Computed values

## cubic CdSe(110) covered by Ga7Te10(01-12)
r2SCAN+rVV10 with HSE06 band edges results
barrier height for holes going from the film to the substrate: 0.763 eV
barrier height for electrons going from the substrate to the film: 0.860 eV